First-principles data

1. potassium lanthanum magnesium bromide (KLaMgBr6) (space group P-31c): HSE theoretical energy band gap 5.41 eV
2. La3BiO4Se3 (space group Amm2): HSE theoretical energy band gap 2.27 eV
3. Ir2GeAs (space group Pmc2_1): r²SCAN theoretical energy band gap 0.00 eV
4. cesium chromium fluoride (CsCrF4) (space group P-62m): HSE theoretical energy band gap 5.08 eV
5. Rb2SrP4O12 (space group I-4): r²SCAN theoretical energy band gap 6.48 eV
6. AgSbF6 (space group R-3): HSE theoretical energy band gap 3.81 eV
7. Lu(SeO3)F (space group P2_1/m): HSE theoretical energy band gap 5.41 eV
8. Ru-Zr-Sn compound Ru2ZrSn (space group Fm-3m): r²SCAN theoretical energy band gap 0.00 eV
9. Ag2SiO3 (space group P212121): GW (G0W0@r2SCAN) theoretical energy band gap 2.34 eV
10. dysprosium nickel arsenide (Dy2NiAs2) (space group P6_3/mmc): HSE (remark: 4f levels left out) theoretical energy band gap 0.00 eV
11. BaCuPdF6 (space group C2): r²SCAN theoretical energy band gap 1.44 eV
12. double perovskite Ba2ZnReO6: HSE theoretical energy band gap 1.34 eV